{"compound": "vitreous HfSiO4", "system": "reaction Hf-O + CH3OH → Hf-OCH3 + H-O of one molecule with one Hf-O bond, at one 1.98 Å bond picked for a low transition state, with the attacked Hf bonded to 6 O, and the leaving O to 1 Si and 1 Hf at an angle of 142° to the bond, in the product", "method": "r2SCAN+rVV10", "remark": "a learned potential made the glass; other bonds change too; the attacked bond doesn't fully break", "Hf–O distance for the scissile bond (attacked to departing atom) [Å]": 2.34, "separation between the Hf under attack and the incoming molecule's O [Å]": 2.08, "d(O_molecule–H_transferred) [Å]": 3.73, "distance between the leaving O and the transferred H [Å]": 1.00}
{"compound": "alpha-Al2O3", "space_group": "R-3c", "system": "S on O's site, charge +4, S relaxed off the site, like an interstitial beside a vacancy", "method": "PBEsol", "minimum principal value of the onsite force-constant tensor Φii of the sulfur atom [eV/Å²]": 20.0, "intermediate principal on-site spring constant k_mid of sulfur [eV/Å²]": 30.0, "on-site force constant of S along the stiffest direction [eV/Å²]": 31.1}
{"compound": "Ni(C2H5)Cl* → Ni(C2H4)Cl* + H* on the Al-terminated Ni2Al3(10-11) surface", "method": "r2SCAN+rVV10//rev-vdW-DF2", "remark": "this method puts whole depositions too far uphill; a bond is so stretched that an adsorbate may be little more than its pieces", "reaction energy at infinite separation of the adsorbed species [eV]": -0.09}
{"compound": "amorphous In-Ga-Zn oxide (In:Ga:Zn = 3:2:1)", "system": "In atom (bonded to 6 O at 2.04 to 2.31 Å), defect-free, quenched sample 4", "method": "HSE06 on r2SCAN geometries", "remark": "such values missed their lab check, which had only other elements; a learned potential made the glass", "¹¹⁵In quadrupole coupling C_Q (eQV_zz/h) [MHz]": 112}
{"compound": "silicon (Si)", "system": "Fe–Ga defect pair (Fe_i–Ga_Si), total magnetic moment 4 μB for q = +1 and 3 μB for q = 0", "method": "r2SCAN + one-dimensional multiphonon theory with HSE06 coupling", "remark": "the carrier changes its orbital on the way; other routes probably dominate; such values missed their lab check badly, and real capture can be far faster", "σp (direct multiphonon, 300 K, q = 0) [cm²]": 3.1e-17}
{"compound": "low-cristobalite SiO2(101) with 4.9 NH2 per square nanometre", "system": "etch step (*O)3Si(NH2) + HF(g) + H2O(g) → (*O)2SiF(NH2) + *OH + H2O(g) (HF breaking the Si-O back bond, with H2O as the proton's relay), supercell cross-section 1.63 nm²", "method": "r2SCAN+rVV10", "remark": "not checked against measurements; a better way to the gas may need less; the surface is metastable, as it has a lower form", "energy required to desorb the volatile reaction product [eV]": 0.68}
{"compound": "reaction Co(iPr-dad)2* → Co(CH3CH(CH3)NCHCNCH(CH3)CH3)(iPr-dad)* + H* on Co/Si-terminated CoSi(100) precovered with 5.1 Cl per nm²", "system": "1.56 nm² cell, iPr-dad: 1,4-diisopropyl-1,4-diazabutadiene", "method": "optB88-vdW//rev-vdW-DF2", "remark": "the same calculation in rev-vdW-DF2 missed its lab check on clean surfaces' barriers; the barrier may be far too high, as the path may not begin at the reactant's lowest pose; it binds differently on the clean surface", "coverage-induced shift of the transition-state energy from its clean-surface value, both relative to the gas phase [eV]": -0.03}
{"compound": "CH3OH adsorbed on CH2CHCH2-precovered Ir(111) with 2.9 CH2CHCH2 per nm²", "system": "cell cross-section 1.03 nm^2", "method": "rev-vdW-DF2", "remark": "this method missed its lab check on clean surfaces; it binds differently on the clean surface", "change in adsorption energy relative to the clean surface (positive = weaker binding) [eV]": 0.20}